Simulation summary

rev-vdW-DF2 run on solid Al2(C6H9F3NO)2(Me)4 (C6H9F3NO has SMILES CC(C)(C)N=C([O-])C(F)(F)F), molecular crystal, space group P21/c, 2 formula units per primitive cell, an ordered model of a disordered crystal finished: mean Al-N bond length = 2.193 Å, mean Al-O bond length = 2.007 Å, mean Al-C bond length = 1.969 Å, smallest intermolecular H–H separation = 2.16 Å, smallest intermolecular C–H separation = 2.83 Å, smallest intermolecular F–H separation = 2.66 Å
rev-vdW-DF2 run on solid Al2(C5H8N3)2(Me)4 (C5H8N3 has SMILES C1CN2CC[N-]C2=N1), molecular crystal, space group P-1, 2 formula units per primitive cell, an ordered model of a disordered crystal finished: mean Al-N bond length = 1.926 Å, mean Al-C bond length = 1.989 Å, smallest intermolecular C–H separation = 2.51 Å, smallest intermolecular N–H separation = 2.57 Å, smallest intermolecular H–H separation = 2.17 Å, smallest intermolecular Al–C separation = 4.09 Å
rev-vdW-DF2 run on solid Al2(C8H15N2)2(Et)4 (C8H15N2 has SMILES CCC(C)N=C1CCC[N-]1), molecular crystal, space group P21/c, Z = 2 in the primitive cell finished: mean Al-N bond length = 1.950 Å, mean Al-C bond length = 2.002 Å, smallest intermolecular H–H separation = 2.18 Å, smallest intermolecular C–H separation = 2.80 Å, smallest intermolecular C–C separation = 3.63 Å
rev-vdW-DF2 run on solid Al2(C7H17N2)2H4 (C7H17N2 has SMILES CN(C)CC(C)(C)C[NH-]), molecular crystal, space group P21/c, 2 formula units per primitive cell, hypothetical packing copied from the Ga analogue finished: mean Al-N bond length = 1.955 Å, smallest intermolecular H–H separation = 2.22 Å, smallest intermolecular C–H separation = 3.02 Å, smallest intermolecular C–C separation = 3.77 Å, smallest intermolecular Al–Al separation = 3.87 Å
rev-vdW-DF2 run on solid Al6(C3H7N)6H6 (C3H7N has SMILES CC(C)[N-2]), molecular crystal, space group P-1, 4 formula units per primitive cell finished: mean Al-N bond length = 1.930 Å, mean bridged Al-Al distance = 2.708 Å, smallest intermolecular H–H separation = 2.15 Å, smallest intermolecular C–H separation = 2.90 Å, smallest intermolecular C–C separation = 3.55 Å